Simulation summary

Task: estimate the r²SCAN+rVV10 result for initially clean Mo(211) after adsorption of 8.3 Br atoms per nm² (surface unit cell of 0.97 nm²) (remark: r2SCAN+rVV10's magnetism here may be an artefact).
Answer: mean net atomic charge (Bader) of added Br with 3 Mo neighbors -0.51 e and average Br–Mo bond length of added Br bonded to 3 Mo 2.686 Å

Task: estimate the r2SCAN meta-GGA result for interstitial fluorine in MoP [#187] (p(HF) = p(H2) = 1 bar, assuming no compound formation) (remark: not checked against measurements).
Answer: common logarithm of the equilibrium F-to-host atom ratio in solid solution at 100 °C -50.7, common logarithm of the equilibrium F-to-host atom ratio in solid solution at 400 °C -30.4 and common logarithm of the equilibrium F-to-host atom ratio in solid solution at 800 °C -21.0

Q: What does rev-vdW-DF2 give for the band of the twist of BH2 bonded to two Ge (mixed with the wag of H bonded to B and Ge; one mode per cell) at the reacting site after the step B2H6(g) → BH3* + BH3(g) (at two bonded surface atoms (bare Ge and bare Ge)) on otherwise H-covered Ge(110) (1.4 nm² cell) (remark: not checked against measurements; the product may have lower forms)?
A: The IR intensity per cell with the field normal to the surface is 3.2 km/mol.

Q: What does DD-r²SCAN give for rhodium at the gallium position in zinc blende GaAs [#216] (minimum-energy configuration at every charge state) (remark: the spin is unsure)?
A: The transition level ε(−1/0) measured from the VBM is 0.67 eV, the pressure dependence of the (0/-1) level above EV, d(ET − EV)/dP is 12 meV/GPa and the pressure coefficient of the (0/-1) transition level relative to the conduction band, as depth below the CBM is 102 meV/GPa.

Task: estimate the HSE06 on r²SCAN geometries result for a Zn atom (bonded to 4 O; 2.85 Å from the defect) at an O vacancy (charge +2; the missing O was bonded to 2 In and 2 Zn; nearest metals Zn at 2.4 Å, In at 2.5 Å, Zn at 2.7 Å, In at 2.8 Å and Zn at 2.9 Å) in amorphous In-Zn-O with In:Zn = 1:1 (remark: such values missed their lab check; a learned potential made the glass).
Answer: ⁶⁷Zn quadrupolar coupling constant C_Q 21.0 MHz

Task: estimate the HSE06 hybrid DFT result for zinc at the aluminum position complexed with sulfur at the nitrogen position in wurtzite AlN (minimum-energy configuration at every charge state) (remark: not checked against measurements).
Answer: relaxation volume in charge state +1 with the Fermi level at the valence band maximum 15.3 Å^3, relaxation volume in charge state +1 with the Fermi level at the conduction band minimum 22.3 Å^3, sensitivity of the defect formation energy to biaxial tensile strain in the (001) plane, charge state +1, electron chemical potential at the VBM -255 meV/%, strain derivative of the defect formation energy for uniaxial stress along [100] (tensile strain positive), charge state +1, EF at the VBM, minimum over defect orientations -101 meV/% and maximum strain derivative of the defect formation energy over orientations, uniaxial tension along [100], charge state +1, Fermi level at the VBM -85 meV/%

Q: What does optB86b-vdW give for a parallel bilayer of GaSe-type AlSe on GaSe sliding from AbbA BccB to AbbA CaaC stacking (registry given bottom first, anions in caps, strained to a shared lattice constant a) (remark: not checked against measurements)?
A: The a-axis lattice constant is 3.761 Å, the change in the potential step ΔV = V(vacuum above) − V(vacuum below) is 25.1 mV and the switchable 2D sheet polarization (half the size of the change in dipole per area normal to the plane) is 0.111 pC/m.

Q: What does PBEsol ΔSCF on HSE06 geometries give for a Zn atom (bonded to 2 O at 2.07 to 2.19 Å and 1 Hf at 3.23 Å; 1.7 Å from the defect's centre; 1.9 Å into the amorphous HfO2 from the interface) at an O vacancy (charge 0; 3.1 Å into the amorphous HfO2 from the interface) in a stack of a-HfO2/a-InGaZn4O7 stack (remark: atoms' shifts narrowly missed their lab check; one small model of the interface; includes a wider rearrangement of the stack)?
A: The Zn 2p core-level shift relative to the same atom in the defect-free structure is -0.44 eV, the initial-state contribution to the Zn 2p core-level shift relative to the same atom without the defect is 0.34 eV and the Zn 2p ΔBE, final-state part (with defect minus without, same atom) is -0.78 eV.